At the r2SCAN level, the recoil ejection of H from the surface of initially bare Si(100), with buckled dimers (p(2×2)), then modified (added H: 3.4 per nm²) (kick along the outward normal to the H atom, which has 1 H-Si bond to the surface and is outermost, 1.18 nm² cell at 0 K) (remark: Bader's method divides the host's own bonds unreliably) shows a pre-recoil average Bader net charge of the silicon atoms bonded to it of 0.60 e.